Crystal & Theory & Remark & Nearest-neighbour distance to Ta at the saddle point for the most facile hop [Å] & Transition-state height above the clean surface's topmost atom, for the lowest-barrier hop [Å] & Bader charge at the transition state for the most favourable hop [e] & Adatom local spin magnetic moment, magnitude, by Hirshfeld analysis at the saddle of the minimum-barrier hop [μ_B] \\
\hline
lone Co adatom on the Pt-alloyed Ta(110) surface, with Pt in 25% of top-layer sites & r²SCAN+rVV10 & the added element's arrangement is assumed & 2.40 & 1.90 & -0.37 & 1.85 \\